First-principles data

With DFT-r2SCAN, we obtain for a neutral Hg interstitial in CdHg4S2Se3 in Imm2 (30-atom cell) a displacement d_max of the most displaced host atom of 0.585 angstrom.